## SrTeO4 (P2/c)
GGA-PBEsol results
mean distance between the tellurium site and the 4 closest atoms: 1.933 Å

## Zn6Te5O (Pm)
r²SCAN results
mean distance between the tellurium site and the 4 closest atoms: 2.638 Å